Simulation summary

Crystal  Space group  Case  Method  Remark  E$_{surf}$ [J/m²]
AgAuCa$_6$  I4/mmm, tetragonal  (100) facet, 13.0-Å-thick slab  PET-OMAD-S (machine-learned potential)  -  0.49
Zr$_4$HfC$_4$  I4/m, tetragonal  (001) facet, 9.3-Å-thick slab  PBEsol  -  1.84
SnAg$_2$Y$_2$  P4/mbm, tetragonal  (100) facet, 11.4-Å-thick slab  r²SCAN  -  1.10
VMo6  R-3m  (10-11) surface, 7.5 Å film  r²SCAN+rVV10  -  3.73
Ni$_7$Pt$_3$  Pmm2, orthorhombic  (110) facet, 4.2-Å-thick slab  HSE06  doubtful: it includes the strain energy of another functional's geometry  1.44
Rh4Co  R-3m  (10-11) surface, 4.6 Å film  BEEF-vdW  doubtful: it includes the strain energy of another functional's geometry  2.25
KInS  Cmcm  (001) surface, 12.0 Å film  HISS  doubtful: it includes the strain energy of another functional's geometry  0.21
cesium hexachlorostannate (Cs$_2$SnCl$_6$)  P$\bar{3}$m1, trigonal  (10$\bar{1}$0) facet, 6.2-Å-thick slab  r²SCAN  -  0.13
K2AgAuTe2  P-6m2  (11-20) surface, 7.0 Å film  r²SCAN+D4+SOC  doubtful: it includes the strain energy of another functional's geometry  0.39
Cu$_2$Ni$_3$  R$\bar{3}$m, rhombohedral  (10$\bar{1}$1) facet, 4.3-Å-thick slab  EAM (force field)  -  2.97
BiPbO$_2$F  P2$_1$/m, monoclinic  (100) facet, 12.3-Å-thick slab  LDA  doubtful: it includes the strain energy of another functional's geometry  0.40
NiCo$_2$Fe  R3m, rhombohedral  (11$\bar{2}$0) facet, 6.2-Å-thick slab  BLYP  doubtful: it includes the strain energy of another functional's geometry  2.02